First-principles data

[DFT-LDA] NaPbSb (space group P63mc) (remark: doubtful: it relaxed to a cell whose proportions differ from the given one's by over 8%): enthalpy of formation = -0.22 eV per atom
[r2SCAN meta-GGA] CaLaLiSSe2 (space group Cmcm): volume per atom = 24.8 Å³/atom
[DFT (PBEsol)] Mn2CoPd3 (space group Cmmm): average DOS within approximately ±0.2 eV of the Fermi level = 0.886 states/eV per atom, spin polarization near the Fermi level = -40.45 %, max. atomic spin moment ms = 3.647 μ_B
[mBEEF] MoFe2Ge (space group Ama2): magnetization M = 1.26 μB/atom